We ran r2SCAN on Li$_{i}$ in LiCu$_{3}$Si (#63) and found that its binding energy for single-Li insertion is -1.18 eV, its insertion voltage for a single Li atom is -1.18 V, its ΔV on adding one Li atom is 19.9 Å³ and its change in total magnetic moment of the cell on adding one Li atom is 0.00 μB.